crystal; symmetry; case; theory; computed bandgap [eV]
SnSb4Te7; P-3m1; -; DFT-HSE06; 0.26
Cu2SiO3; P2_12_12_1; -; DFT-HSE06; 1.66
ZrTaN3; Ibca; -; DFT-r2SCAN; 1.02
Ba16Hf15SiO48; Fm-3m; spin-restricted; DFT-HSE06; 5.09